Compound	Symmetry	Case	Method	Result
CeRe2	Fd-3m	(111) surface	PBE	surface energy σ 1.8 J m-2
Ir3Ni2La5	Immm	wavelength: 2000, thickness: 10	r²SCAN+rVV10	C*_ab 1; integrated solar absorptance A_sol of an optically flat surface 43 %; VLT of a 10 nm film 20 %; width of the energy window where the principal components of Re ε differ in sign 0.00 eV
Si-doped AlGaN (88% Al, [Si] = 10^17.7 cm⁻³) grown at 1300 °C with Δμ(N) = −1 eV	-	-	VASP (PBEsol, Makov-Payne)	log10 of the free electron concentration in cm⁻³ 17.49; log10 fixed negative charge concentration (cm⁻³) 16.7; donor supersaturation -0.826 eV
UCoSn	P-62m	(0001) surface	RPBE	hydrogen adsorption energy calculated with the RPBE functional -0.85 eV; CO adsorption energy using the revised PBE functional of Hammer, Hansen and Nørskov -2.84 eV; ΔE(*H) − ΔE(*CO) (GGA-RPBE) 1.99 eV